With B3LYP-D4/C-PCM, we obtain for ZnTe cluster Zn(OH)(H2O)2-TeH, first transition state of aqueous Zn-Te bond oxidation by H2O2 (3 further explicit waters, etchant at 1 mol/L, multistep oxidation; at this point: Zn-O forms and H transfer) a r(Zn–Te_leaving) of 2.606 angstrom, a magnitude of the imaginary frequency ν‡ of 104 cm^-1, a Zn-O distance (forming bond) of 2.495 angstrom and an angle between the forming bond and the leaving-group bond of 97 degrees.

Calculations on the third intermediate in the aqueous oxidation of the Zn-Te bond of Zn(OH)(H2O)2-TeH (a cluster model of ZnTe) by Br2 (3 further explicit waters, etchant at 1 mol/L, multistep oxidation; at this point: with the bond whole and no new group other than water on the metal after the oxidant has split) with B3LYP-D4/C-PCM yield a r(Zn–Te_leaving) of 2.686 angstrom.